Within PBEsol on HSE06 geometries, N on O's site next to Sn on Hf's site in monoclinic HfO2 (space group P21/c) (charge 0, spin 1/2, on the O site with 3 Hf at a mean 2.08 Å, about C1 symmetry, nucleus: Hf with 6 O at 2.03 to 2.23 Å and 1 N at 2.16 Å, 2.16 Å from the atom with the most spin) (remark: this charge is never the stable one) is found to have an integrated spin magnetization in the atom's Voronoi volume of -0.002 electrons.
Within HSE06 hybrid DFT, Ni_i–B_Si in diamond cubic Si (space group Fd-3m) (charge 0, spin 1/2, about Cs symmetry, nucleus: Si with 4 Si at 2.35 to 2.37 Å, 4.68 Å from the atom with the most spin) is found to have an integrated spin magnetization in the atom's Voronoi volume of 0.015 electrons, a net s-electron spin within the atom's projector augmented-wave sphere of 0.001 electrons and a p-orbital spin population in the atom's PAW sphere of 0.006 electrons.
Within r2SCAN on HSE06 geometries, Al_Si–Al_Si in 4H-SiC (4H polytype, charge -1, spin 1/2, on the hexagonal site of Si and the hexagonal site of Si, about Cs symmetry, nucleus: C with 2 Si at 1.83 to 1.84 Å and 2 Al at 2.00 Å, with the most spin) is found to have an integrated spin magnetization in the atom's Voronoi volume of 0.297 electrons.
Hg on Si's site in β-Si3N4 (space group P63/m) (charge +1, spin 3/2, about C1 symmetry, nucleus: Si with 4 N at 1.71 to 1.74 Å, 1.74 Å from the atom with the most spin, the lower in isotropic coupling's size of 2 such) was studied in PBEsol on HSE06 geometries (remark: the ground state is unsure), where its integrated spin magnetization in the atom's Voronoi volume equals 0.007 electrons.
P_N–Mn_Ga in hexagonal GaN (charge +1, spin 3/2, about Cs symmetry, nucleus: P with 1 Mn at 2.21 Å and 3 Ga at 2.25 to 2.26 Å, part of the defect, 2.21 Å from the atom with the most spin) was studied in r2SCAN on HSE06 geometries, where its integrated spin magnetization in the atom's Voronoi volume equals -0.106 electrons.
Cd on Ga's site next to interstitial H in zinc-blende GaP (space group F-43m) (charge -1, spin 1/2, about C3v symmetry, nucleus: P with 1 H at 1.51 Å, 3 Ga at 2.35 to 2.36 Å and 1 Cd at 2.68 Å, 1.51 Å from the atom with the most spin) was studied in PBEsol on HSE06 geometries (remark: this charge is never the stable one), where its integrated spin magnetization in the atom's Voronoi volume equals 0.111 electrons.
Within DD-PBE0 on HSE06 geometries, Zn on Y's site in cubic Y2O3 (space group Ia-3) (charge 0, spin 1/2, on the Y site with 6 O at a mean 2.28 Å, about C1 symmetry, nucleus: Y with 6 O at 2.23 to 2.37 Å, 2.37 Å from the atom with the most spin) (remark: a lower, rearranged state exists) is found to have an integrated spin magnetization in the atom's Voronoi volume of -0.006 electrons.
Within DD-PBE0 on HSE06 geometries, Ni_Zr in monoclinic ZrO2 (space group P2_1/c) (charge +1, spin 1/2, about C1 symmetry, nucleus: Zr with 7 O at 2.03 to 2.47 Å, 2.47 Å from the atom with the most spin) (remark: a lower, rearranged state exists) is found to have an integrated spin magnetization in the atom's Voronoi volume of -0.008 electrons.
Si on Al's site next to Ti on Al's site in wurtzite AlN (space group P63mc) (charge 0, spin 1, about C1 symmetry, nucleus: Si with 4 N at 1.72 to 1.79 Å, part of the defect, 3.17 Å from the atom with the most spin) was studied in HSE06 hybrid DFT, where its integrated spin magnetization in the atom's Voronoi volume equals 0.013 electrons, its net s-electron spin within the atom's projector augmented-wave sphere equals 0.004 electrons, its p-orbital spin population in the atom's PAW sphere equals 0.005 electrons and its N_d↑ − N_d↓ in the atom's PAW sphere equals 0.001 electrons.
Ge on Al's site next to Si on Al's site in alpha-Al2O3 (space group R-3c) (charge -1, spin 1/2, about C3 symmetry, nucleus: Si with 6 O at 1.77 to 1.87 Å, part of the defect, 3.29 Å from the atom with the most spin) was studied in PBEsol on HSE06 geometries (remark: this charge is never the stable one), where its integrated spin magnetization in the atom's Voronoi volume equals 0.000 electrons.
V_O–Ag_Zn in wurtzite ZnO (space group P6_3mc) (charge 0, spin 1/2, about Cs symmetry, nucleus: Ag with 3 O at 2.33 to 2.34 Å, part of the defect and with the most spin) was studied in DD-PBE0 on HSE06 geometries (remark: this charge is never the stable one), where its integrated spin magnetization in the atom's Voronoi volume equals 0.190 electrons.
Li on Ga's site next to Ti on Ga's site in β-Ga2O3 (space group C2/m) (charge +2, spin 3/2, on the Ga site with 4 O at a mean 1.84 Å and the Ga site with 6 O at a mean 2.00 Å, about Cs symmetry, nucleus: Ti with 6 O at 1.88 to 2.13 Å, part of the defect, 3.65 Å from the atom with the most spin) was studied in r2SCAN on HSE06 geometries (remark: the ground state is unsure), where its integrated spin magnetization in the atom's Voronoi volume equals -0.002 electrons.
Within PBEsol on HSE06 geometries, Mn on Si's site in zinc-blende SiGe (space group F-43m) (an ordered alloy, charge -2, spin 5/2, about Td symmetry, nucleus: Ge with 4 Si at 2.39 to 2.41 Å, 6.06 Å from the atom with the most spin, mean of 12 alike) is found to have an integrated spin magnetization in the atom's Voronoi volume of 0.011 electrons.
Interstitial Ti in zinc-blende GaAs (space group F-43m) (charge +1, spin 3/2, about Td symmetry, nucleus: Ga with 4 As at 2.39 to 2.53 Å and 1 Ti at 2.63 Å, 2.63 Å from the atom with the most spin, mean of 4 alike) was studied in PBEsol on HSE06 geometries, where its integrated spin magnetization in the atom's Voronoi volume equals 0.061 electrons.
Within DD-PBE0 on HSE06 geometries, F on O's site next to Ti on Hf's site in HfZrO4 (space group Pc) (polar orthorhombic phase, Hf and Zr in alternate (001) planes, charge -1, spin 1, on the O site with 2 Hf and 1 Zr at a mean 2.11 Å, about C1 symmetry, nucleus: Ti with 6 O at 2.16 to 2.40 Å and 1 F at 2.19 Å, part of the defect and with the most spin) is found to have an integrated spin magnetization in the atom's Voronoi volume of 1.625 electrons.
W_Ge in diamond-cubic Ge (at the measured lattice, charge -1, spin 1/2, about D2d symmetry, nucleus: Ge with 4 Ge at 2.45 Å, 4.01 Å from the atom with the most spin, mean of 4 alike) was studied in r2SCAN on HSE06 geometries, where its integrated spin magnetization in the atom's Voronoi volume equals 0.021 electrons.
Within r2SCAN on HSE06 geometries, Sn_Si–Al_Si in alpha-quartz SiO2 (charge 0, spin 1/2, about C1 symmetry, nucleus: Si with 4 O at 1.60 to 1.62 Å, 4.62 Å from the atom with the most spin) (remark: HSE06, which gave the structure, may spread the hole too far) is found to have an integrated spin magnetization in the atom's Voronoi volume of 0.000 electrons.
Within HSE06 hybrid DFT, Si on P's site in zinc-blende InP (space group F-43m) (charge 0, spin 1/2, about Cs symmetry, nucleus: Si with 4 In at 2.55 to 2.65 Å, part of the defect and with the most spin) (remark: sensitive to the k-mesh) is found to have an integrated spin magnetization in the atom's Voronoi volume of 0.280 electrons, a net s-electron spin within the atom's projector augmented-wave sphere of 0.003 electrons, a p-orbital spin population in the atom's PAW sphere of 0.104 electrons and a N_d↑ − N_d↓ in the atom's PAW sphere of 0.002 electrons.
F_O–B_Si in HfSiO4 (space group I4_1/amd) (charge +1, spin 1/2, about Cs symmetry, nucleus: Si with 4 O at 1.62 to 1.63 Å, 3.2 Å from the atom with the most spin) was studied in r2SCAN on HSE06 geometries, where its integrated spin magnetization in the atom's Voronoi volume equals -0.001 electrons.
Cr_La in hexagonal La2O3 (charge 0, spin 3/2, about Cs symmetry, nucleus: La with 7 O at 2.36 to 2.80 Å, 3.97 Å from the atom with the most spin, mean of 2 alike) was studied in DD-PBE0 on HSE06 geometries, where its integrated spin magnetization in the atom's Voronoi volume equals 0.005 electrons.
Mn_Si in Si2N2O (space group Cmc2_1) (charge -1, spin 2, about C1 symmetry, nucleus: Si with 1 O at 1.64 Å and 3 N at 1.68 to 1.74 Å, 3.16 Å from the atom with the most spin) was studied in DD-PBE0 on HSE06 geometries, where its integrated spin magnetization in the atom's Voronoi volume equals 0.009 electrons.